First-principles data

DFT-HSE06 predicts that VInMnF<sub>6</sub> (space group C2, no. 5) has a theoretical least direct gap of 3.09 eV. DFT-HSE06 predicts that Fe<sub>7</sub>H<sub>4</sub>P<sub>6</sub>O<sub>24</sub> (space group P-1, no. 2) has a theoretical least direct gap of 3.60 eV. DFT-HSE06 predicts that YSr<sub>2</sub>TlBr<sub>8</sub> (space group P2/m, no. 10) has a theoretical least direct gap of 4.41 eV, a theoretical band gap with spin-orbit coupling of 4.29 eV and a theoretical least direct gap with spin-orbit coupling of 4.36 eV. DFT-HSE06 gives GdMnCl6 (space group C2) a theoretical least direct gap of 1.62 eV. DFT-HSE06 gives HoErAc2O6 (space group P21/c) (remark: 4f levels left out) a theoretical least direct gap of 5.93 eV, a theoretical band gap with spin-orbit coupling of 5.79 eV and a theoretical least direct gap with spin-orbit coupling of 5.87 eV. DFT-HSE06 gives Cu2Sn2Cl7 (space group C2/m) a theoretical least direct gap of 1.09 eV and a theoretical band gap with spin-orbit coupling of 1.04 eV. r2SCAN+rVV10 gives HgAcRbSe<sub>3</sub> (space group P2<sub>1</sub>/m, no. 11) a theoretical least direct gap of 1.51 eV and a theoretical band gap with spin-orbit coupling of 1.33 eV. DFT-HSE06 gives CsKTeO3 (space group P-3m1) a theoretical least direct gap of 4.84 eV, a theoretical band gap with spin-orbit coupling of 4.67 eV and a theoretical least direct gap with spin-orbit coupling of 4.83 eV.